First-principles data

tetragonal intermetallic RhCu₂Zn₅ (#139); r²SCAN; states at the Fermi level per eV per atom of its element (Rh 4d) 0.46; states at the Fermi level per eV per atom of its element (Cu 3d) 0.060; states at the Fermi level per eV per atom of its element (Zn 3d) 0.007
triclinic C₅H₉NS₂ (#2); r2SCAN+rVV10 shifted to the HSE06 gap; refractive index at long wavelengths 1.79; electronic permittivity 3.22; refractive index at 589 nm 1.84; birefringence at long wavelengths 0.307; birefringence at 589 nm 0.356; Abbe number 24
rhombohedral rubidium yttrium protactinium selenide Rb₃Y₃PaSe₈ (#166); r2SCAN+rVV10; shear modulus 21.5 GPa; Young's modulus 53.4 GPa; Poisson ratio 0.24; density 4.76 g/cm³; hydrostatic bulk modulus 34.1 GPa; universal anisotropy index 0.64
cementite-type PPd₃; r²SCAN; mean Bader basin volume (Pd) 15.6 Å³; mean Bader basin volume (P) 11.8 Å³
monoclinic Sb₂SeSnY₄ (#10); r2SCAN+rVV10; mean interband ε2 from 800 to 2500 nm 15
monoclinic sodium chromium iridium sulfide Na₂CrIr₂S₆ (#12); r²SCAN; states at the Fermi level 0.46 per eV per atom
trigonal CsO₈Se₂Y (#147); r2SCAN shifted to the HSE06 gap; onset of direct absorption at 1 per μm 6.78 eV; theoretical onset above band gap 0.50 eV; onset of direct absorption at 10 per μm 7.31 eV; direct absorption at 589 nm 0.00 per μm; efficiency of an ideal solar cell 0.5 μm thick by direct absorption 0.0 %
orthorhombic intermetallic Sr₄IrZn₃ (#25); r²SCAN; plasma frequency 3.12 eV; rms Fermi velocity 4.29 ×10⁵ m/s; resistivity times mean free path 24.0 ×10⁻¹⁶ Ω m²; lowest plasma frequency 1.69 eV; highest plasma frequency 4.30 eV; resistivity times mean free path along best axis 14.3 ×10⁻¹⁶ Ω m²
hexagonal intermetallic La₃Rh₂PdSn₃ (#189); r²SCAN; colour CIELAB (L*) 77; colour CIELAB (a*) 2; colour CIELAB (b*) 2; colour CIELAB (C*) 3
HfCu2 (P6/mmm); r²SCAN; bulk modulus 141 GPa
monoclinic thallium cerium indium chloride Tl₂CeInCl₆ (#14); r2SCAN+U; other spins edge below the valence band top 0.73 eV; other spins edge above the conduction band bottom 0.66 eV
tetragonal BiBrO (#129); r2SCAN+rVV10; electron density of states mass 0.46 m_e; effective density of conduction states at 300 K 7.8e+18 per cm³; distance to the next conduction band 0.44 eV; hole mass 1.2 m_e; hole density of states mass 3.4 m_e; effective density of valence states at 300 K 1.5e+20 per cm³